Simulation summary

B4Mg (space group Pnma, no. 62), Sr_Mg defect, on 1 of 8 sublattice sites; r2SCAN meta-GGA; energy of substitution: 0.41 eV
PRh4Si (space group R-3m, no. 166), C_P defect, on 1 of 4 sublattice sites; HSE06 hybrid DFT; energy of substitution: 4.71 eV
Co2PtRh, (100)-oriented film, ~7 Å thick, outermost Co replaced by Ru; GGA-PBEsol; net magnetization: 0.51 μB per atom
tetragonal NaBH4 (space group P42/nmc), zinc-on-boron substitution, 1 out of 8; r2SCAN meta-GGA; calculated widest band gap in the vicinity of the Fermi level: 5.049 eV; calculated highest occupied to lowest unoccupied eigenvalue gap: 0.000 eV
NbCoP (space group Pnma), (010) surface, 3.6 Å film; r2SCAN meta-GGA; electronic density of states near the Fermi level (within about 0.2 eV): 0.641 states/eV per atom
In2Po5, Sn_In defect in a sheet, on 1 of 10 sublattice sites; r2SCAN meta-GGA; cell parameter a: 4.490 angstrom; unit-cell edge length b: 17.19 angstrom; thickness d from the bottommost to the topmost atom: 4.400 angstrom; average distance from the impurity site to the 4 nearest atoms: 3.040 angstrom; areal strain based on area per atom: -0.400 %
Cu2ZnSnS4 (space group I-4), Rh substituting for Zn, 1 in 4; BEEF-vdW (remark: doubtful); energy of substitution: 2.08 eV
Co2Fe2Ge(0001) surface (space group R-3m, no. 166), film thickness 4.1 Å; HSE06 hybrid DFT; calculated electronic band gap: 0.00 eV